Computed values

oxygen vacancy (V_O) close to the interface between amorphous Al2O3 and amorphous InGaZnO4, z = 3.1 Å into a-Al2O3 (z = 0 at interface 2), bonding neighbors: 3 Al by HSE06 (remark: one site in one model; one charge is only metastable; this method missed its lab check) => ε(+1/0) − E_VBM, a-InGaZnO4 3.54 eV, thermodynamic transition level (+1/0), energy below the conduction band minimum of amorphous InGaZnO4 -0.92 eV, ε(+1/0) − E_VBM, a-Al2O3 3.30 eV, thermodynamic transition level (+1/0), energy below the conduction band minimum of amorphous Al2O3 2.14 eV
near-interfacial V_O in model 2 of an amorphous SiO2/InGaZnO4 bilayer, both layers amorphous, 2.3 Å into the a-InGaZnO4 from interface 1 by r2SCAN (remark: one site in one model; one charge is only metastable; the glass itself may hold the carrier; the defect moves or rebonds away from this site; includes a wider rearrangement of the stack; an unsure charge correction; a lower structure may be missing; the same calculation in HSE06 missed its lab check) => ε(+2/0) − E_VBM, a-InGaZnO4 2.34 eV
oxygen interstitial close to the amorphous HfO2/amorphous InGaZnO4 interface, 1.8 Å into the amorphous HfO2 from interface 1, bonded to 3 Hf at charge +2, bonded to 1 Ga + 2 Hf + 1 In at charge -2 by HSE06 (remark: one site in one model; a metastable level; the defect moves or rebonds away from this site; its depth differs with its charge; this method missed its lab check) => ε(-1/-2) − E_VBM, a-InGaZnO4 1.08 eV, thermodynamic transition level (-1/-2), energy below the conduction band minimum of amorphous InGaZnO4 1.55 eV, ε(-1/-2) − E_VBM, a-HfO2 0.77 eV, thermodynamic transition level (-1/-2), energy below the conduction band minimum of amorphous HfO2 4.79 eV